PBEsol + Boltzmann transport predicts that C54 TiSi2(001) with one surface Si vacancy per cell (157 Å² surface cell, with a the shortest axis and c the longest) (remark: the same calculation in r2SCAN missed its lab check on pure metals; the bare face reconstructs in this cell; includes a change of the whole surface's reconstruction) has a diffuseness 1 - p of electron scattering (share of drift momentum lost, 0 if specular) of 0.450, an added resistivity times thickness per surface of a thick film (averaged over current directions) of 7.42 μΩ cm nm, an added resistivity times thickness per surface of a thick film (current along [100]) of 7.81 μΩ cm nm, an added resistivity times thickness per surface of a thick film (current along [010]) of 7.03 μΩ cm nm, a diffuse-scattering cross-section per defect of 32.1 Å² and a rise in resistivity times thickness over the clean surface's, scaled to one defect per nm² of 5.29 μΩ cm nm.
ωB97M-V//ωB97X-D3(BJ) gives gaseous SbH(iPr) (name: hydrido(isopropyl)antimony) (remark: not checked against measurements) an adiabatic electron affinity of 1.18 eV.
r²SCAN+rVV10 gives the reaction RuCp2 → Ru(C5H5)* + C5H5* (dissociative adsorption) on (2×2) oxygen-covered Ru(0001) surface at 1/4 monolayer coverage in hcp sites (surface cell area 1.01 nm²) (remark: the saddle covers only part of the step) a zero-point correction to the activation barrier (from the adsorbed state) of -0.09 eV and a zero-point correction to the transition-state energy (relative to the separated reactants) of -0.08 eV.
DFT (PBEsol) predicts that the band of the antisymmetric C-H stretch of CH3 bonded to Ge (2 modes per cell) at the reacting site after the step SiH3CH3(g) → SiH3* + CH3* (at neighbouring atoms of two dimers in one row (bare Ge and bare Ge)) on Si (001) (2×1 phase, H-capped elsewhere) (2.4 nm² supercell) (remark: the product may have lower forms) has a mean length of the stretching bonds of 1.101 Å.
HSE06 on r²SCAN geometries gives an O atom (bonded to 1 In, 1 Ga and 1 Zn; 3.13 Å from the defect) at an O vacancy holding one H (charge +1; as H on metal; the missing O was bonded to 2 In and 1 Zn; nearest metals In at 1.9 Å, Zn at 2.3 Å, In at 2.6 Å, Ga at 2.9 Å and Ga at 3.3 Å) in amorphous multicomponent oxide with In, Ga and Zn cations in a mole ratio of 3:2:1 (remark: such values missed their lab check; a learned potential made the glass; includes a lasting rearrangement of the glass) a quadrupole coupling C_Q of ¹⁷O of -5.82 MHz.
ωB97M-V//r²SCAN+rVV10 with a CCSD(T) cluster correction gives the reaction SiH3* → SiH2* + H* (decomposition of an adsorbed fragment; the group's H moves to a surface C atom that is two bonds from its site) at two neighbouring atoms of a step's edge (C-SiH3 and bare C) on otherwise H-covered 4H-SiC(0001) with bilayer steps (2.62 nm² cell) (remark: not checked against measurements) a reaction energy of -0.78 eV.
transition-state theory on r²SCAN+rVV10 gives the reaction [C2H3O2]* + Mo(cht)(CO)3 → [C2H3O2]Mo(cht)(CO)2* + CO (Mo(cht)(CO)3 = tricarbonyl(cycloheptatriene)molybdenum) at a full inhibitor layer of acetic acid (bound by AcOH → C2H3O2* + ½ H2; 5.6 per nm²) on pristine TiN(100) (10 Pa gas pressure, 1.78 nm² cell) (remark: not checked against measurements; from a constrained structure, not a true saddle; the final products' energy is unknown; with estimated vibrations) a log10 of the net rate per site in s⁻¹, ignoring competing reactions (150 °C) of -48.5, a log10 of the net rate per site in s⁻¹, ignoring competing reactions (250 °C) of -39.9 and a log10 of the net rate per site in s⁻¹, ignoring competing reactions (350 °C) of -34.0.
optB88-vdW//rev-vdW-DF2 gives CH₃O(ads) on Mo(110) (1.12 nm² surface supercell) (remark: the surface itself rearranges; at best metastable in rev-vdW-DF2; a forced packing, past saturation) a mean formation energy per adsorbate (13.4 per nm², against CH4(g), H2O(g) and H2(g)) of 0.67 eV.
transition-state theory on r²SCAN+rVV10 predicts that the reaction MoOCl4 → MoOCl3* + Cl* at a full inhibitor layer of aniline (bound by aniline → C6H6N* + ½ H2; 2.0 per nm²), less one molecule per cell, on bare W(110) slab (10 Pa gas pressure, 1.48 nm² cell) (remark: not checked against measurements; with estimated vibrations) has a log10 of the prefactor of the reaction from the adsorbed state in s⁻¹ (400 °C) of 13.2 and a log10 of the rate constant of the reaction from the adsorbed state in s⁻¹ (400 °C) of 11.0.
HSE06 on r²SCAN geometries gives Sn on P's site at the antiphase boundary on (110) in InP (F-43m) (after sliding sideways from the ideal structure, charge -1) (remark: not checked against measurements; the reference site may not be converged) a segregation energy (on the site nearest the fault plane, negative if bound) of -0.596 eV.
ωB97M-V//ωB97X-D3(BJ) predicts that gaseous Bi(SH) (name: (sulfanyl)bismuth) has a ground-state spin multiplicity of 3.
harmonic transition-state theory on r²SCAN+rVV10//rev-vdW-DF2 gives Al-terminated Al₃Ti(110): AlH₂(N(CH₃)₃)* -> AlH(N(CH₃)₃)* + H* (remark: the same calculation in rev-vdW-DF2 missed its lab check on barriers) a log10 of the forward rate constant in s⁻¹ (200 °C) of 8.5, a log10 of the forward rate constant in s⁻¹ (300 °C) of 9.4, a log10 of the forward rate constant in s⁻¹ (400 °C) of 10.0 and a log10 of the backward rate constant in s⁻¹ (300 °C, per site at unit coverages) of 10.9.